Computed values

oxygen-vacancy–hydrogen complex near the interface of an amorphous HfO2 film on amorphous In3GaZn2O8, depth in a-In3GaZn2O8 = 0.5 Å, relative to interface 2 by TASK (remark: one site in one model; shallow levels aren't counted; the passivant doesn't stay bonded at the defect; includes a wider rearrangement of the stack) => equilibrium charge state for EF = E_VBM of a-In3GaZn2O8 3 e, stable charge state with the Fermi level at the conduction band minimum of a-In3GaZn2O8 1 e
amorphous Al2O3 with 7.2 OH per nm², C atom (bonded to 3 H and N; one of 2 alike) of intact adsorbed HNMe2, coverage 0.90 per nm² by r²SCAN ΔSCF on r²SCAN+rVV10 geometries (remark: not checked against measurements; one small patch, and a learned potential made the glass; the surface is metastable, as it has a lower form) => core-level C 1s binding-energy shift (relative to C bonded to 3 H and N in gaseous HNMe2) 0.04 eV, initial-state part of the C 1s shift (relative to C bonded to 3 H and N in gaseous HNMe2) 1.08 eV, final-state (screening) part of the C 1s shift (relative to C bonded to 3 H and N in gaseous HNMe2) -1.04 eV
a shorted capacitor of polar (Pca21) Hf0.5Zr0.5O2 (001) between Ag(111) electrodes, 8 cation planes thick, ordered alloy, fcc Ag strained to fit the film, abrupt single-domain model, polarization counted from cubic fluorite, planes counted from the interface that the polarization points away from by r²SCAN+rVV10 (remark: not checked against measurements) => layer-resolved out-of-plane cation–anion polar shift (cation layer 2) 0.31 Å, layer-resolved out-of-plane cation–anion polar shift (cation layer 3) 0.32 Å, layer-resolved out-of-plane cation–anion polar shift (cation layer 4) 0.32 Å, layer-resolved out-of-plane cation–anion polar shift (cation layer 5) 0.32 Å, layer-resolved out-of-plane cation–anion polar shift (cation layer 6) 0.33 Å, layer-resolved out-of-plane cation–anion polar shift (cation layer 7) 0.36 Å
NH2/NH-terminated β-Si3N4(0001) (6.0 NH2/nm², 6.0 NH/nm²), etch step (*N)2(*NH)SiBr + HF(g) + H2O(g) → (*N)2(*NH)SiF + HBr(g) + H2O(g) (HF replacing Br, with H2O as the proton's relay), cell area 1.50 nm² by r²SCAN+rVV10 (remark: the saddle covers only part of the step) => out-of-plane dipole change per cell at the transition state (relative to the surface before reaction, positive outwards) -0.47 e Å
gas-phase ion-pair formation e⁻ + SiMeCl2 → SiCl2⁻ + CH3⁺ + e⁻ by PBE0-D3(BJ)//ωB97X-D3(BJ) (remark: not checked against measurements) => thermochemical threshold at 0 K 10.86 eV
wurtzite gallium nitride, phosphorus substitutional on nitrogen complexed with an arsenic substitutional on nitrogen, charge +2, C1 symmetry, local vibrational mode: the 2nd highest of 2, in a phonon gap by RPBE at r²SCAN's lattice (remark: its lab check passed, but had no case like this) => harm. freq. 443 cm^-1
gaseous RhBr2 by ωB97M-V//PBE0-D3(BJ) => broken-symmetry doublet–quartet energy difference, E(BS doublet) − E(quartet) 42.2 kJ/mol
an NbOI2-type monolayer of NbOCl2 at the transition state of uniform polarization reversal, doped by two symmetric gates, carriers at 300 K, atoms held fixed by LDA (remark: not checked against measurements) => electronic free energy relative to its polar form with 10×10¹³ holes per cm² 4.7 meV per 8-atom cell, electronic free energy relative to its polar form with 3×10¹³ holes per cm² 3.34 meV per 8-atom cell, electronic free energy relative to its polar form with 1×10¹³ holes per cm² 2.9 meV per 8-atom cell, electronic free energy relative to its polar form with no carriers 2.68 meV per 8-atom cell, electronic free energy relative to its polar form with 1×10¹³ electrons per cm² 1.45 meV per 8-atom cell, electronic free energy relative to its polar form with 3×10¹³ electrons per cm² -1.00 meV per 8-atom cell
orthorhombic antipolar Hf0.5Zr0.5O2 (space group No. 61, Pbca) containing titanium on 6.25% of its cation sites, lattice-matched to the polar phase's (111) plane under +1% biaxial strain, own minimum-energy orientation, cation disorder from a single Hf15Zr15Ti2O64 SQS by LDA (remark: not checked against measurements) => minimum pseudocubic lattice parameter 4.978 Å, intermediate pseudo-cubic cell parameter 5.020 Å, longest pseudocubic axis 5.202 Å
a-InGaO (In:Ga = 1:2), In atom (with a share of the trapped electrons; neighbours O at 2.10, 2.14, 2.39 and 2.49 Å; nearest metal Ga at 2.75 Å; 1.9 Å from the defect) at an O vacancy (charge 0; the missing O was bonded to 2 In and 1 Ga; nearest metals Ga at 1.6 Å, In at 1.9 Å, In at 2.4 Å, Ga at 3.0 Å and Ga at 3.4 Å) by r²SCAN (remark: such values missed their lab check, which had only other elements; a learned potential made the glass) => quadrupole coupling constant C_Q of ¹¹⁵In -363 MHz, asymmetry parameter of the nuclear quadrupole interaction 0.71
a-InZnO (In:Zn = 2:1), In atom (bonded to 6 O at 2.12 to 2.37 Å), pristine structure from quench run 2 by r²SCAN with semicore states (remark: such values missed their lab check, which had only other elements; a learned potential made the glass) => quadrupole coupling constant C_Q of ¹¹⁵In 264 MHz
baddeleyite (zirconia), oxygen-site vacancy complexed with a fluorine substitutional on oxygen, charge 0, spin 1/2, on the O site with 4 Zr at a mean 2.21 Å and the O site with 3 Zr at a mean 2.09 Å, about C1 symmetry, nucleus: Zr with 6 O at 2.06 to 2.26 Å, 3.34 Å from the atom with the most spin by PBEsol on HSE06 geometries (remark: hardly checked against measurements for such a metal; much of the isotropic part may be the PAW potential's error; the isotropic part is numerically unsure by about 3 MHz; the orbital term is left out, and may be large; the isotropic part lacks core polarization) => a_iso(⁹¹Zr) -7.13 MHz
gas-phase dissociative electron attachment e⁻ + ZrH(NHMe)3 → Zr(NHMe)3 + H⁻ by B2GP-PLYP-D3(BJ)//ωB97X-D3(BJ) (remark: not checked against measurements) => thermochemical threshold at 0 K 2.62 eV
wurtzite GaN with Ca on 4.17% of the cation sites and Nb on 2.08% of the cation sites, stress-free, one quasi-random Ga45Ca2NbN48 cell, uniform polarization reversal through the layered hexagonal structure by HSE06 on r²SCAN+rVV10 geometries (remark: not checked against measurements) => polarization switching barrier 427.4 meV per formula unit
a-InGaO (In:Ga = 1:5), Ga atom (with a share of the trapped electrons; neighbours O at 1.92, 1.95 and 2.20 Å; nearest metal Ga at 2.81 Å; 1.52 Å from the defect) at an O vacancy holding one H (charge -1; as H on metal; the missing O was bonded to 1 In and 3 Ga; nearest metals Ga at 1.5 Å, Ga at 2.1 Å, Ga at 2.1 Å, In at 2.3 Å and In at 3.5 Å) by LAK on r²SCAN geometries (remark: such values missed their lab check; a learned potential made the glass; metals trap two of the electrons, and in HSE06 such forms are almost never as stable as charge +1; the sign means little, as η is near 1) => C_Q(⁷¹Ga) -21.6 MHz, asymmetry parameter of the nuclear quadrupole interaction 0.90
bare tungsten(110), reaction MoOCl4 → MoOCl3* + Cl* at a full inhibitor layer of ethanol (bound by EtOH → C2H5O* + ½ H2; 6.7 per nm²), surface cell area 1.48 nm² by rev-vdW-DF2//r²SCAN+rVV10 (remark: not checked against measurements; the top may be a constrained point on the way into the layer) => saddle-point energy relative to the isolated reactants 0.14 eV
the reaction Al(C2H5)3(g) + 1/4 [CuCl]4(g) → Cu(s) + Al(C2H5)2Cl(g) + 1/2 C2H4(g) + 1/2 C2H6(g) by rev-vdW-DF2 (remark: this method missed its lab check, putting depositions too far uphill) => electronic contribution to the reaction energy -1.28 eV, reaction free energy at 200 °C with each gas at 1 bar -1.71 eV, reaction free energy at 300 °C with each gas at 1 bar -1.80 eV, reaction free energy at 400 °C with each gas at 1 bar -1.89 eV
bixbyite indium oxide (Ia-3), oxygen–indium divacancy, charge 0, spin 1/2, on the In site with 6 O at a mean 2.19 Å, about C1 symmetry, nucleus: In with 6 O at 2.11 to 2.22 Å, 4.66 Å from the atom with the most spin by PBEsol on HSE06 geometries (remark: this charge is never the stable one; the isotropic part lacks core polarization) => indium-115 isotropic HFC constant -27.0 MHz, anisotropic ¹¹⁵In hyperfine interaction constant b (A∥ = a + 2b) 1.47 MHz
amorphous MoO3 surface bearing 4.1 OH groups per square nanometer, a model of the native oxide on Mo metal, reaction O-H* + Ru(tmm)(CO)3 → O-Ru(CO)3(tmm·H)* (Ru(tmm)(CO)3 = tricarbonyl(trimethylenemethane)ruthenium), in-plane cell area 1.46 nm², pressure of the gas 10 Pa by transition-state theory on HSE06-D3(BJ)//r²SCAN+rVV10 (remark: r2SCAN+rVV10 missed its lab check on sticking probabilities; one patch of a glass that a learned potential made) => Arrhenius activation energy referenced to the adsorbed state at 250 °C 0.61 eV, log10[k(250 °C)/s⁻¹] for the adsorbed precursor state reacting 7.0, log10 of the reverse rate constant in s⁻¹ at 250 °C 0.9, log₁₀ of the forward reaction rate per surface site (s⁻¹) at 250 °C, back reaction ignored -0.2
Ta-doped 2H-WS2 (P63/mmc, 12.5% of W sites substituted, 2.3×10²¹ cm⁻³), neutral dopants periodically arranged in the layered bulk, cell fixed to the undoped r2SCAN+rVV10 one, spin-orbit interaction omitted by LAK on r²SCAN+rVV10 geometries (remark: the same calculation in HSE06 missed its lab check) => calculated dopant-induced band-gap change ΔEg between host-derived band edges -0.146 eV
methylated amorphous SiO2 as a model for SiOCH, with 2.8 Si–CH3 nm⁻² and 1.4 OH nm⁻², reaction [CHO2]* + Ru(tmm)(CO)3 → [CHO2]Ru(tmm)(CO)2* + CO (Ru(tmm)(CO)3 = tricarbonyl(trimethylenemethane)ruthenium) at a full inhibitor layer of HCOOH (bound by HCOOH + OH* → CHO2* + H2O; 1.4 per nm²), surface cell area 1.45 nm² by HSE06-D3(BJ)//r²SCAN+rVV10 (remark: not checked against measurements; one patch of a glass that a learned potential made; the slab may have a lower form) => energy of the adsorbed products relative to the separated reactants 0.98 eV, reaction energy from the separated reactants to the separated products 1.06 eV
hydroxylated monoclinic HfO2(-111) surface with terminal and bridging OH densities of 2.3 and 2.3 nm⁻², respectively, reaction O-Hf(OMe)3* + H2O → O-Hf(OH)(OMe)2* + MeOH (co-reactant's ligand exchange; following O-H* + Hf(OMe)4 → O-Hf(OMe)3* + MeOH; the grafted Hf is bonded to two O of the surface), 1.31 nm² supercell by r²SCAN+rVV10 => ΔE_ZPE of the intrinsic activation barrier (adsorbed state → TS) -0.14 eV, zero-point vibrational energy (ZPVE) correction to the TS energy, relative to the separated reactants -0.01 eV, ΔE_ZPE of adsorption, prior to reaction 0.13 eV, zero-point energy correction to the reaction energy from the separated reactants to the separated products 0.02 eV
elementary step CH3CHNHCH3* + * → CH3CNHCH3* + H* on Ru(10-15) by RPBE//rev-vdW-DF2 => barrier height from the adsorbed reactant to the transition state 0.59 eV
clean Si(001)-2×1, with its top layer of Sb, reaction Ga (adatom) + Sb (top layer) → Ga (top layer) + Sb (adatom) (incorporation of an adatom), cell area 2.36 nm² by HSE06-D3(BJ)//r²SCAN+rVV10 (remark: its k-points omit Γ, so the gap may be too wide) => calculated gap of the thin slab with its surface states (with Ga as an adatom) 0.88 eV, highest occupied level of the slab (with Ga as an adatom, relative to vacuum) -4.92 eV, lowest unoccupied level of the slab (with Ga as an adatom, relative to vacuum) -4.04 eV, calculated gap of the thin slab with its surface states (with Ga in the top layer, and the Sb atom that it displaced as an adatom nearby) 1.36 eV, highest occupied level of the slab (with Ga in the top layer, and the Sb atom that it displaced as an adatom nearby, relative to vacuum) -5.55 eV, lowest unoccupied level of the slab (with Ga in the top layer, and the Sb atom that it displaced as an adatom nearby, relative to vacuum) -4.19 eV